compound, case, theory, remark, result
"Y–Ga co-doped polar o-phase Hf0.5Zr0.5O2 (Pca2_1) with Y on 3.12% and Ga on 3.12% of cation sites, compensated by vacancies on 1.56% of O sites", "no applied stress, one SQS realization with cell contents Hf15Zr15YGaO63", DFT (LDA), -, "mean static dielectric constant at fixed strain 23.7; ε11^S (static, a = long axis) 20.4; static dielectric constant along b at fixed strain 24.9; ε33^S (static, polar axis c) 26.0"
monoclinic (P21/c) ZrO2 with Y on 12.5% of the cation sites and Mo on 6.25% of the cation sites, "stress-free, one quasi-random Zr26Y4Mo2O64 cell", DFT-PBEsol, -, "mean static dielectric constant at fixed strain 22.2; ε_min^S (static, smallest principal value) 17.6; intermediate principal static κ at fixed strain 23.3; largest principal static dielectric constant at fixed strain 25.6"
P21/c Hf0.5Zr0.5O2 with 18.8% of the cations replaced by Ge, "no applied stress, one SQS realization with cell contents Hf13Zr13Ge6O64", DFT (LDA), -, "mean static dielectric constant at fixed strain 18.5; ε_min^S (static, smallest principal value) 15.9; intermediate principal static κ at fixed strain 18.9; largest principal static dielectric constant at fixed strain 20.6"
"Gd–Ti co-doped polar o-phase HfO2 (Pca2_1) with Gd on 12.5% and Ti on 6.25% of cation sites, compensated by vacancies on 3.12% of O sites", "no applied stress, one SQS realization with cell contents Hf26Gd4Ti2O62", DFT-r2SCAN, the polar phase is strongly distorted, "mean static dielectric constant at fixed strain 23.9; ε11^S (static, a = long axis) 20.8; static dielectric constant along b at fixed strain 25.0; ε33^S (static, polar axis c) 26.0"
"antimony-doped ZrO2 in the polar Pca2_1 phase, Sb on 6.25% of cation sites with compensating V_O on 1.56% of O sites", "no applied stress, one SQS realization with cell contents Zr30Sb2O63", r2SCAN+rVV10, -, "mean static dielectric constant at fixed strain 25.9; ε11^S (static, a = long axis) 22.9; static dielectric constant along b at fixed strain 27.3; ε33^S (static, polar axis c) 27.4"
"aluminum-doped ZrO2 in the polar Pca2_1 phase, Al on 18.8% of cation sites with compensating V_O on 4.69% of O sites", "no applied stress, one SQS realization with cell contents Zr26Al6O61", r2SCAN+rVV10, the polar phase is strongly distorted, "mean static dielectric constant at fixed strain 25.5; ε11^S (static, a = long axis) 19.7; static dielectric constant along b at fixed strain 26.0; ε33^S (static, polar axis c) 30.9"
t-Hf0.5Zr0.5O2:Sr (P42/nmc) with 3.12% Sr on the cation sublattice and 1.56% charge-compensating V_O on the O sublattice, "epitaxially strained to the (001) plane of the polar phase at -2% biaxial strain, in its own lowest-energy orientation, single Zr16Hf15SrO63 SQS", r2SCAN+rVV10, this method missed its lab check; linear only in small fields, "mean static dielectric constant at fixed strain 51.1; out-of-plane static k value at fixed strain (4-fold axis perpendicular to the film plane) 21.8; ε_min^S (static, smallest principal value) 21.4; intermediate principal static κ at fixed strain 57.3; largest principal static dielectric constant at fixed strain 74.7"
"La,Ce-codoped t-ZrO2 (P42/nmc) with 12.5% La and 6.25% Ce on the cation sublattice and 3.12% of O sites vacant for charge compensation", "no applied stress, one SQS realization with cell contents Zr26La4Ce2O62", DFT (LDA), "the same calculation in r2SCAN+rVV10 missed its lab check; the tetragonal cell is distorted, and is tetragonal only on average", "mean static dielectric constant at fixed strain 35.5; ε_min^S (static, smallest principal value) 28.4; intermediate principal static κ at fixed strain 29.5; largest principal static dielectric constant at fixed strain 48.6"